DFT results

Compound & Symmetry & System & Theory & Remark & Result \\
\hline
Sn₂PtS₆ & P3̄m1, trigonal & - & r2SCAN+rVV10 & without LO-TO splitting & top zone-centre optical mode 369 cm-1 \\
MgPb₃SnS₅ & R3m, rhombohedral & - & PBE0-1/3 & - & V/N 24 Å3/atom \\
Mg3Zn2Se2Te3 & R3m & - & r2SCAN meta-GGA & - & lowest optical-branch frequency at the BZ center (negative for an imaginary mode) 28.91 cm-1 \\
CrPt & P4/mmm, tetragonal & - & DFT-LDA & not the ground state; doubtful & ΔEf -0.1 eV/atom \\
Pd7Ag & Fm-3m & - & GFN1-xTB (tight binding) & without LO-TO splitting & top zone-centre optical mode 203 cm-1 \\
TiAl & Pnma, orthorhombic & - & PBEsol+DMFT & - & maximum dynamically screened moment of a d shell in the paramagnetic state 0.178 μ_B; largest unscreened (instantaneous) d-shell local moment 1.673 μ_B; quasiparticle mass enhancement 1.206 \\
NbMoNi₄Si₆ & Pm, monoclinic & - & DFT (PBEsol) & doubtful: it relaxed to a cell whose proportions differ from the given one's by over 8% & vL (polycrystal) 6.934 km/s; polycrystalline shear wave velocity 3.684 km/s; elastic Debye temperature θD 511.9 K \\
IrRh₃ & Pm3̄m, cubic & - & r2SCAN+rVV10 & - & ΔEf 0.0 eV/atom \\
Mg₂CuN₂ & C2/m, monoclinic & - & DFT (PBEsol) & - & V/N 12 Å3/atom \\
Mg₃CdO₄ & C2/m, monoclinic & - & DFT (PBEsol) & - & ΔEf -2.3 eV/atom \\
SrZnC2O6 & R-3 & - & DFT (PBEsol) & - & reciprocal of the direction-averaged inverse hole effective mass 2.517 m_0; G_VRH 31.37 GPa; E_VRH 84.65 GPa; elastic constant C11 177.2 GPa; elastic constant C12 87.96 GPa \\
BaPdP & P6₃/mmc, hexagonal & - & HSE06 hybrid DFT & - & bulk modulus K 72 GPa \\
KSrBi & F4̄3m, cubic & - & vdW-DF2 & - & V/N 47 Å3/atom \\
Sr3Y2O6 & I4/mmm & - & r2SCAN meta-GGA & - & theoretical density 4.744 g cm⁻³; mean nearest-neighbour distance 2.230 Å; lattice parameter along the a axis 4.294 Å; c lattice constant 20.37 Å; ⟨d⟩ from the Y site to its 5 NNs 2.172 Å \\
LuRu₂Ga₂B & P4/mmm, tetragonal & - & PBEsol+DMFT & - & maximum dynamically screened moment of a d shell in the paramagnetic state 0.000 μ_B; largest unscreened (instantaneous) d-shell local moment 1.461 μ_B; quasiparticle mass enhancement 1.084 \\
Li₂BiSbSe₄ & P2/m, monoclinic & at the lattice parameters of Li₂BiSbS₄ & r2SCAN meta-GGA & doubtful & static dielectric constant κ 70 \\
LaRh₂GeP & I4mm, tetragonal & - & PET-OMAD-S (machine-learned potential) & without LO-TO splitting & top zone-centre optical mode 301 cm-1 \\
Sr₆ZrO₈ & Fm3̄m, cubic & - & r2SCAN meta-GGA & - & lattice parameter along the a axis 10.16 Å; theoretical density 4.714 g cm⁻³; mean nearest-neighbour distance 2.355 Å; shortest bond length from O to its first coordination sphere 2.143 Å; distance from O to its farthest first-shell neighbor 2.541 Å \\
SrTaIr₂Al & I4̄m2, tetragonal & - & HSE06 hybrid DFT & doubtful: it includes the strain energy of another functional's geometry & ΔEf -0.7 eV/atom \\
TaWNb₂P₄ & Fmm2, orthorhombic & - & r2SCAN+SOC & - & ΔEf -0.9 eV/atom \\
SrCuYSe₃ & P2₁/m, monoclinic & - & r2SCAN meta-GGA & - & V/N 25 Å3/atom \\
Sr₄MgAg & P4/mmm, tetragonal & - & AM05 & - & ΔEf -0.1 eV/atom \\
Ga₄S₄TeSe & Imm2, orthorhombic & - & DFT (PBEsol) & - & G_VRH 19.71 GPa; E_VRH 47.81 GPa; maximum zone-centre phonon frequency ω_max of the modelled cell 380.1 cm-1; energy of mixing ΔE_mix (reference states: Ga₂S₂Te and Ga₂S₂Se, both in space group I41md) 1.658 meV per atom; ν (Hill average) 0.213; vL (polycrystal) 3.629 km/s \\
RuRh2Al3 & P4/mmm & - & AM05 & - & ΔEf -1.0 eV/atom \\
Pt₃SSe₂Te₃ & P3m1, trigonal & - & rVV10 & without LO-TO splitting & top zone-centre optical mode 255 cm-1 \\
KLiHgTe₂ & I4̄m2, tetragonal & - & HSE06 hybrid DFT & - & V/N 31 Å3/atom \\
Nb₆PdRh & Pm3̄, cubic & - & HSE06 hybrid DFT & - & mean density of states in a window of roughly ±0.4 eV centred on EF 0.621 states/eV per atom \\
Ti₂WPt & Fm3̄m, cubic & - & HSE06 hybrid DFT & - & computed electronic band gap 0.0 eV \\
Tl₂SnCd₂Te₄ & C2/m, monoclinic & - & DFT (PBEsol) & - & bulk modulus K 26 GPa \\
SrWO₄ & P2/c, monoclinic & - & DD-r2SCANH & - & computed lowest direct band-gap energy E_dir 6.181 eV \\
Zr₃Rh₂In₃ & P6̄2m, hexagonal & - & DFT (PBEsol) & - & mean density of states in a window of roughly ±0.2 eV centred on EF 0.453 states/eV per atom; G_VRH 61.44 GPa; E_VRH 159.4 GPa; elastic constant C11 215.7 GPa; elastic constant C12 98.53 GPa; elastic constant C13 93.26 GPa \\
Cs₂PtF₄Cl₂ & I4/mmm, tetragonal & - & PET-MAD-S 1.6+D3(BJ) (machine-learned potential) & - & G_VRH 10.73 GPa; E_VRH 27.13 GPa; elastic constant C11 47.69 GPa; elastic constant C12 11.88 GPa; elastic constant C13 7.85 GPa; elastic constant C33 28.69 GPa \\